Computed values

δ-Pd2Al3, +1% uniaxial deformation along [1-100]
functional: r²SCAN
density of states within about 0.2 eV of the Fermi energy: 0.213 states/eV per atom
strain-induced change in total energy: 0.884 meV/atom
uniaxial stress (tension positive): 1.781 GPa